The Si_Zr-Y_Zr associate in monoclinic ZrO2 in P2_1/c (charge 0, spin 1/2, about C1 symmetry, nucleus: Zr with 7 O at 2.03 to 2.28 Å, 4.24 Å from the atom with the most spin) was studied in DD-PBE0 on HSE06 geometries (remark: a lower, rearranged state exists; the isotropic part is numerically unsure by about 3 MHz; the isotropic part lacks core polarization), where its isotropic ⁹¹Zr hyperfine coupling a equals -26.7 MHz.